r2SCAN predicts that Mo2SbS2 [P2_1/m] has a smallest principal plasma frequency of 1.28 eV, an intraband plasma frequency maximised over crystal directions of 4.02 eV, an RMS Fermi velocity vF,rms of 3.73 10⁵ m/s, a product of bulk resistivity and electron mean free path of 28.1 10⁻¹⁶ Ω m², a ρ × λ (best axis) of 13.4 10⁻¹⁶ Ω m² and a ρ0λ along the worst transport axis of 88.7 10⁻¹⁶ Ω m². PBE gives YIrAl [Pnma] a smallest principal plasma frequency of 2.02 eV, an intraband plasma frequency maximised over crystal directions of 4.21 eV, an RMS Fermi velocity vF,rms of 3.64 10⁵ m/s, a product of bulk resistivity and electron mean free path of 17.1 10⁻¹⁶ Ω m², a ρ × λ (best axis) of 11.0 10⁻¹⁶ Ω m² and a ρ0λ along the worst transport axis of 44.6 10⁻¹⁶ Ω m². PBEsol gives Ni3P (trinickel phosphide) [Pnma] a smallest principal plasma frequency of 2.43 eV, an intraband plasma frequency maximised over crystal directions of 4.17 eV, an RMS Fermi velocity vF,rms of 2.65 10⁵ m/s, a product of bulk resistivity and electron mean free path of 13.8 10⁻¹⁶ Ω m², a ρ × λ (best axis) of 8.2 10⁻¹⁶ Ω m² and a ρ0λ along the worst transport axis of 23.9 10⁻¹⁶ Ω m². r2SCAN+rVV10 predicts that KZnC3Sb [P-3m1] has a smallest principal plasma frequency of 0.12 eV, an intraband plasma frequency maximised over crystal directions of 3.85 eV, an RMS Fermi velocity vF,rms of 5.65 10⁵ m/s, a product of bulk resistivity and electron mean free path of 34.7 10⁻¹⁶ Ω m², a ρ × λ (best axis) of 23.2 10⁻¹⁶ Ω m² and a transport spin polarisation Pt (negative for minority spin) of 0.0 %. PBEsol gives Li3Pd4Pb [P4/mmm] a smallest principal plasma frequency of 5.10 eV, an intraband plasma frequency maximised over crystal directions of 6.94 eV, an RMS Fermi velocity vF,rms of 8.40 10⁵ m/s, a product of bulk resistivity and electron mean free path of 13.1 10⁻¹⁶ Ω m², a ρ × λ (best axis) of 9.0 10⁻¹⁶ Ω m² and a ρ0λ along the worst transport axis of 17.0 10⁻¹⁶ Ω m².